r²SCAN+rVV10 gives Pnma Sr2Ge(010) on Pnma SnSe(100) a work per unit area to separate the interface into two free surfaces of 1.08 J/m^2, a shortest interatomic distance across the interface of 2.66 Å and an interface dipole barrier of -1.04 eV. r²SCAN+rVV10 predicts that a film of TiAl(101) on Ti-ended Ti2SnC(0001) has a reversible work per unit area to separate the interface into two free surfaces of 4.00 J/m^2, a W_ad (capped at 2γ_metal) of 4.00 J/m^2, an equilibrium contact angle of 17.4 deg and a vertical distance across the interface of 2.43 Å. r²SCAN+rVV10 predicts that a film of Ir(001) on Zr-ended SrZrO3(101) has a vertical distance across the interface of 2.07 Å. r²SCAN+rVV10 gives cubic ZrIr3(111) covered by monoclinic TaSb2(10-1) a work per unit area to separate the interface into two free surfaces of 2.54 J/m^2, a shortest interatomic distance across the interface of 2.53 Å and a contact potential of 0.0825 eV. r²SCAN+rVV10 with HSE06 band edges predicts that tetragonal AlGaAs2(001) [zincblende (100)]/cubic NaCl(100) has a barrier height for holes going from AlGaAs2 to NaCl of 3.51 eV and a barrier height for electrons going from NaCl to AlGaAs2 of -1.43 eV. r²SCAN with HSE06 band edges predicts that the Ga2AsSb(001)/Y3Ge5 interface (remark: this method failed a lab check: a barrier's change between two contacts on one III–V crystal; this method failed a lab check: a barrier's change between two nitrides or other such compounds on Si or Ge) has a barrier height Φ_Bn of -0.0555 eV and a barrier height Φ_Bp of 0.467 eV. r²SCAN+rVV10 gives rhombohedral RbHoSe2(10-14) covered by tetragonal MnPt(110), coincidence cell 2 (remark: this method failed a lab check: work of separation) a work per unit area to separate the interface into two free surfaces of 1.15 J/m^2. a dielectric-dependent hybrid+SOC gives a SrZrO3/Na0.5K0.5SbO3 heterostructure, pseudomorphic on KTaO3(001) (remark: this method failed a lab check: barrier for electrons) a barrier height for electrons going from SrZrO3 to Na0.5K0.5SbO3 of -4.00 eV. r²SCAN+rVV10 with HSE06 band edges gives cubic KH(100)/cubic BaSnO3(100), coincidence cell 3 a barrier height for holes going from KH to BaSnO3 of -0.216 eV and a barrier height for electrons going from BaSnO3 to KH of 1.71 eV. r²SCAN+rVV10 gives cubic gallium arsenide a magnetic moment of 0.00 μ_B/atom. r²SCAN+rVV10 gives cubic Si(100) covered by hexagonal ZnO(11-20) a work per unit area to separate the interface into two free surfaces of 1.87 J/m^2, a shortest interatomic distance across the interface of 1.71 Å and an interface dipole barrier of -0.198 eV. r²SCAN+rVV10 with HSE06 band edges gives tetragonal ZnSnAs2(110) contacted by cubic Pd(110) (remark: this method failed a lab check: a barrier's change between two metals on one substrate) a barrier height Φ_Bn of 0.312 eV and a barrier height Φ_Bp of 0.331 eV. r²SCAN+rVV10 with HSE06 band edges predicts that trigonal Ag2BaS2(0001)/hexagonal Na3P(0001) has a barrier height for holes going from Ag2BaS2 to Na3P of -0.449 eV and a barrier height for electrons going from Na3P to Ag2BaS2 of 0.380 eV. r²SCAN predicts that Al2Zn3S6 (11-20) (space group #146) has a specific surface energy of 0.61 J/m^2. r²SCAN+rVV10 with HSE06 band edges gives cubic CsH(100) contacted by cubic Mo(100), coincidence cell 3 (remark: this method failed a lab check: a barrier's change between two metals on one substrate) a barrier height Φ_Bn of 0.214 eV and a barrier height Φ_Bp of 3.01 eV. r²SCAN with HSE06 band edges predicts that the W3Co/amorphous SiO2 interface (remark: a learned potential made the glass; doubtful) has a barrier height Φ_Bp of 5.05 eV. r²SCAN+rVV10 predicts that cubic HfO2(110) covered by cubic C(110) has a shortest interatomic distance across the interface of 1.48 Å. r²SCAN+rVV10 predicts that tetragonal CaGeN2(001) covered by cubic Ca(100) has a shortest interatomic distance across the interface of 2.23 Å and an interface dipole barrier of -0.512 eV. r²SCAN+rVV10 gives F-43m LiAlGe(110) on F-43m InP(110) a work per unit area to separate the interface into two free surfaces of 1.87 J/m^2, a shortest interatomic distance across the interface of 2.41 Å and an interface dipole barrier of -0.456 eV. r²SCAN+rVV10 with HSE06 band edges gives monoclinic NdSe2(100) contacted by orthorhombic ZrSi2(010) (remark: this method failed a lab check: a barrier's change between two metals on one substrate; 4f levels left out) a barrier height Φ_Bn of -0.252 eV and a barrier height Φ_Bp of 0.696 eV. derived from HSE06 and from an estimate of the branch point (r²SCAN) gives SnBeAsP (space group #9) a shifted CNL position E_CNL − E_C of -1.122 eV. r²SCAN+rVV10 with HSE06 band edges gives orthorhombic RuSb2(010) contacted by orthorhombic HfGe2(021) (remark: this method failed a lab check: a barrier's change between two metals on one substrate) a barrier height Φ_Bn of -0.0478 eV and a barrier height Φ_Bp of 0.569 eV. HSE06+SOC gives a Ga0.125In0.875P/Ga0.4375In0.5625P heterostructure, pseudomorphic on Ga0.125In0.875P(001) a barrier height for electrons going from Ga0.125In0.875P to Ga0.4375In0.5625P of 0.171 eV, a barrier height for holes going from Ga0.125In0.875P to Ga0.4375In0.5625P of -0.120 eV, a calculated E_g(Ga0.125In0.875P) of 1.45 eV and a calculated E_g(Ga0.4375In0.5625P) of 1.50 eV. r²SCAN+rVV10 gives cubic Au(111) covered by hexagonal TaSi2(10-11) a work per unit area to separate the interface into two free surfaces of 2.72 J/m^2, a shortest interatomic distance across the interface of 2.41 Å and a contact potential of -0.601 eV. r²SCAN+rVV10 with HSE06 band edges predicts that Ir(111) on YVO4(100) (zircon structure) has a barrier height Φ_Bn of 0.863 eV. r²SCAN predicts that Ni9SrP5 (space group #194) has a modulus of elasticity in shear of 71 GPa and an elastic modulus of 188 GPa. r²SCAN+rVV10 with HSE06 band edges predicts that cubic PbTe(110)/tetragonal CuGaS2(110) has a barrier height for holes going from PbTe to CuGaS2 of 0.530 eV and a barrier height for electrons going from CuGaS2 to PbTe of -1.27 eV. r²SCAN+rVV10 with HSE06 band edges predicts that monoclinic Lu2SiO5(11-1)/orthorhombic Sr2Ge(010) has a barrier height for holes going from Lu2SiO5 to Sr2Ge of -5.15 eV and a barrier height for electrons going from Sr2Ge to Lu2SiO5 of 0.586 eV. r²SCAN+rVV10 gives Cmcm Pd3S(001) on P63/m PrBr3(10-10) a shortest interatomic distance across the interface of 2.45 Å and an interface dipole barrier of -0.340 eV. r²SCAN+rVV10 predicts that cubic RhSi(111) covered by cubic Co2MnSi(111) has a work per unit area to separate the interface into two free surfaces of 5.34 J/m^2, a shortest interatomic distance across the interface of 2.34 Å and a contact potential of -0.875 eV. r²SCAN+rVV10 with HSE06 band edges gives cubic Mg3NF3(100)/cubic SrTiO3(100) a barrier height for holes going from Mg3NF3 to SrTiO3 of -0.113 eV and a barrier height for electrons going from SrTiO3 to Mg3NF3 of 2.03 eV. r²SCAN+rVV10 with HSE06 band edges predicts that cubic SrO(100)/rhombohedral KLaO2(10-14), coincidence cell 2 has a barrier height for holes going from SrO to KLaO2 of 0.373 eV and a barrier height for electrons going from KLaO2 to SrO of 0.0178 eV.